α-quartz germanium oxide (P3<sub>1</sub>21), Hf-P pair (Hf<sub>Ge</sub>–P<sub>Ge</sub>), charge +1; r2SCAN; Bader charge of O (one atom 0.7 Å from the defect's centre): -1.46 e; Bader charge of O (one atom 2.1 Å from the defect's centre): -1.45 e; Bader charge of O (one atom 2.6 Å from the defect's centre): -1.25 e; Bader charge of O (one atom 2.7 Å from the defect's centre): -1.45 e; Bader charge of O (one atom 2.8 Å from the defect's centre): -1.26 e; Bader charge of O (one atom 2.9 Å from the defect's centre, the lower in value of 2 sorts there): -1.45 e
bare InP(110), band of the antisymmetric N-C stretch of CH3 bonded to N (one mode per cell) at the reacting site after the step SiMe3(NMe2) → SiMe3* + NMe2*, 1.5 nm² cell; PBEsol (remark: the product may have lower forms); harmonic wavenumber: 1194 cm-1
SiI<sub>3</sub>OCH<sub>3</sub>* → CH<sub>3</sub>O* + SiI<sub>3</sub>* on the Si-terminated HfSi(210) surface (b < c < a); harmonic transition-state theory on optB88-vdW//rev-vdW-DF2 (remark: the same calculation in rev-vdW-DF2 missed its lab check on barriers; the path may rise further; it probably has a faster way to split; only an estimate, as no saddle converged); log10 of the reaction probability per collision from the gas (300 °C): 0.0
a free-standing (-111) film of 6 cation layers cut from monoclinic (P21/c) HfO2, with 2 H2O taken up on each face, doped with 2 Al for Hf and 1 O vacancy per 44 Å² cell, dopants in the middle layers; r²SCAN+rVV10 (remark: not checked against measurements); mean change on doping in the bond vectors of cation layer 1 (counted from the surface, mean of both faces): 0.06 Å; mean change on doping in the bond vectors of cation layer 2 (counted from the surface, mean of both faces): 0.12 Å; mean change on doping in the bond vectors of cation layer 3 (counted from the surface, mean of both faces): 0.36 Å
Mn at the Σ9 (221)[1-10] symmetric tilt grain boundary in bcc Mo, substituting for Mo, 1.12 solute atoms per nm²; PBEsol (remark: the functionals differ on the solute's moment); magnetic moment of the Mn solute: 0.00 μB
sapphire (aluminium oxide), Ga-N pair (Ga<sub>Al</sub>–N<sub>O</sub>), charge +2, spin 1/2, about C1 symmetry, nucleus: Al with 5 O at 1.84 to 1.96 Å and 1 N at 2.10 Å, 2.1 Å from the atom with the most spin; DD-PBE0 on HSE06 geometries; quadrupole coupling eQVzz/h of ²⁷Al: 4.86 MHz; net spin on the atom (in its Voronoi cell): 0.004 electrons
bare a-InGaZnO<sub>4</sub>, surface In atom (bonded to 3 O, and to N of the adsorbate; 1.0 Å below the adsorbate-free surface's top heavy atom) beside the adsorbed product of the step Hf(NMe2)3* → Hf(NMe2)2* + NMe2* (earlier: Hf(NMe2)4 dissociates at its bond to NMe2), coverage 0.86 per nm²; r²SCAN ΔSCF on r²SCAN+rVV10 geometries (remark: its lab check passed, but had no case like this; one small patch, and a learned potential made the glass; the product may have lower forms); core-level In 3d5/2 binding-energy shift (relative to the substrate's own line): -0.08 eV; initial-state part of the In 3d5/2 shift (relative to the substrate's own line): -0.09 eV; final-state (screening) part of the In 3d5/2 shift (relative to the substrate's own line): 0.01 eV
a-InZnO (In:Zn = 1:3), Zn atom (bonded to 3 O and 1 H; to 4 O without the defect; 1.65 Å from the defect) at an O vacancy holding one H (charge -1; as H on metal; the missing O was bonded to 1 In and 3 Zn; nearest metals Zn at 1.9 Å, Zn at 2.0 Å, Zn at 2.1 Å, In at 2.2 Å and Zn at 3.1 Å); r2SCAN (remark: not checked against measurements; a learned potential made the glass; it may ionize in a larger cell; metals trap two of the electrons, and in HSE06 such forms are almost never as stable as charge +1; without the cell's charged background, about 0.2 eV higher per unit of positive charge; with the core hole its sign may differ); initial-state Zn 1s binding-energy shift (relative to its element's mean in the defect-free film): 0.64 eV; initial-state Zn 1s binding-energy shift (relative to the same atom without the defect): 0.55 eV
reaction CuCl* + H* → Cu* + HCl* on Al-terminated θ-CuAl2(001) precovered with 19.2 H per nm², 1.46 nm² cell; harmonic transition-state theory on rev-vdW-DF2 (remark: this method missed its lab check on clean surfaces' barriers; the surface itself rearranges; the layer rearranges into a higher form than its reference, and a lower one may exist); log10 of the forward rate constant in s⁻¹ (200 °C, per site at unit coverages): -10.3; log10 of the forward rate constant in s⁻¹ (300 °C, per site at unit coverages): -6.2; log10 of the forward rate constant in s⁻¹ (400 °C, per site at unit coverages): -3.3; log10 of the backward rate constant in s⁻¹ (300 °C, per site at unit coverages): 4.0
2H-tungsten disulphide (P6<sub>3</sub>/mmc), Mo-H pair (Mo<sub>W</sub>–H<sub>i</sub>), 2H polytype, at the measured lattice, charge 0, Cs symmetry, atom: the defect's H, with 1 S as neighbours; r2SCAN; single-atom (Einstein) wavenumber (stiffest axis, with all other atoms held): 2002 cm-1; single-atom (Einstein) wavenumber (middle axis, with all other atoms held): 667 cm-1; single-atom (Einstein) wavenumber (softest axis, with all other atoms held): 589 cm-1
C interstitial near the interface of SiO<sub>2</sub> on the (0001) and (000-1) faces of 4H-SiC, model 3, 0.6 Å into the amorphous SiO2 from interface 2, the C face, (000-1), of 4H-SiC against SiO2, bonded to 1 C + 1 O at charge +2, bonded to 1 C + 1 H + 2 Si at charge -2, Fermi level at the VBM of 4H-SiC, against graphite; r2SCAN (remark: one site in one model; includes a wider rearrangement of the stack; the defect moves or rebonds away from this site; not checked against measurements); formation energy (charge -1): 5.14 eV
N_O defect in a-Ga-Zn-O (Ga/Zn = 2/1), mean over sites, Fermi level at the conduction band minimum, against ½N2 and ½O2; r2SCAN (remark: a learned potential made the glass; not checked against measurements, and a related check on crystals missed); formation energy (charge +1): 5.86 eV; formation energy (charge -1): 3.49 eV
reaction 1/2 [RhCl(CO)2]2(g) + HCHO(g) → Rh(s) + 3 CO(g) + 1/2 H2(g) + HCl(g); r²SCAN+rVV10//rev-vdW-DF2 (remark: this method missed its lab check, putting depositions too far uphill); reaction free energy with each gas at 1 bar (200 °C): 0.04 eV; reaction free energy with each gas at 1 bar (300 °C): -0.36 eV
hydroxylated bixbyite Y<sub>2</sub>O<sub>3</sub>(111) substrate with 3.1 × 10¹⁴ bridging OH groups/cm², Ti atom (in C6H18N3Ti; bonded to 3 N, and to O of the surface) of the adsorbed product of the step O-H* + Ti(NMe2)4 → O-Ti(NMe2)3* + HNMe2, coverage 0.52 per nm²; HSE06 ΔSCF on r²SCAN+rVV10 geometries (remark: its lab check passed, but had no case like this; its calibration, in a metal, may not carry over; the product may have lower forms; less sure, as electrons probably drifted into a level that the hole pulls down; less sure for a transition metal in a compound); core-level Ti 2p3/2 binding energy (from the vacuum level of the adsorbate-free surface, calibrated to one measured line): 460.26 eV
Ge(110) slab with H atoms on the remaining surface sites, band of the rock of BH2 bonded to two Ge (mixed with the twist of BH2 bonded to two Ge; one mode per cell) at the reacting site after the step B2H6(g) → BH3* + BH3(g) (at two bonded surface atoms (bare Ge and bare Ge)), 1.4 nm² cell; r²SCAN+rVV10 (remark: the product may have lower forms); share of the named motion in the band: 62 %
Si vacancy near the interface in a Hf<sub>0.5</sub>Zr<sub>0.5</sub>O<sub>2</sub>/SiO<sub>2</sub>/Si(001) stack, 7.2 Å into the Si from interface 1, the upper (001) face of Si against SiO2, at a site bonded to 4 Si; r2SCAN (remark: one site in one model; a nearby site is lower; a lower state of another sort isn't counted; the defect moves or rebonds away from this site; the same calculation in HSE06 missed its lab check); transition level above valence band of Si (0/-1): 0.36 eV